{"formula": "the gas-phase reaction SbCl3(NCMe) → SbCl3 + MeCN", "case": "NCMe: acetonitrile", "xc": "ωB97M-V//PBE0-D3(BJ)", "remark": "not checked against measurements; a ligand is only loosely held", "Gibbs energy change on reaction at 298 K and 1 bar [kJ mol⁻¹]": -7}